Calculated properties

DFT-PBEsol gives Ag2CdSiSe3Te in Cm, no. 8 (ε_biax = -1.5% in the (100) plane) a V/N of 25.8 Å^3/atom.

DFT-r2SCAN predicts that Zn5SnSi in P4/mmm, no. 123 has a V/N of 17.4 Å^3/atom.